filled skutterudite CaFe4Sb12 by r²SCAN -> energy required to separate the solid into free neutral atoms 3.09 eV per atom
K2Au2SnS4 [P-1] by r2SCAN+rVV10 -> energy required to separate the solid into free neutral atoms 3.59 eV per atom
Ca4GdO(BO3)3 [Cm] by r²SCAN -> energy required to separate the solid into free neutral atoms 6.51 eV per atom
cubic boron antimonide by r2SCAN+rVV10 -> energy required to separate the solid into free neutral atoms 4.25 eV per atom
α-Sn [Fd-3m] by r²SCAN -> energy required to separate the solid into free neutral atoms 3.26 eV per atom [experiment: cohesive energy 303 kJ/mol (diamond structure)]
rutile zinc(II) fluoride by r²SCAN -> energy required to separate the solid into free neutral atoms 3.64 eV per atom [experiment: cohesive energy 3.63 eV per atom (heats of formation)]
Li [Im-3m] by r²SCAN -> energy required to separate the solid into free neutral atoms 1.58 eV per atom [experiment: cohesive energy 1.63 eV per atom (bcc)]
sulvanite (Cu3VS4) by r2SCAN+rVV10 -> energy required to separate the solid into free neutral atoms 4.40 eV per atom